Li2CaGeO4 (lithium calcium germanate) (I-42m); r²SCAN; volumetric mass density: 3.66 g/cm^3; E_hull (compound itself excluded from the hull): -15 meV/atom; atomization energy per atom: 5.01 eV atom⁻¹